DFT results

formula  space group  case  functional  Poisson's ratio (Hill)  aggregate compressional wave velocity VP [km/s]  shear sound speed (polycrystalline) [km/s]  Debye characteristic temperature from elastic data [K]
YNiBi  F-43m, no. 216  lattice fixed to that of YPtBi  BLYP  0.242  3.084  1.798  198.4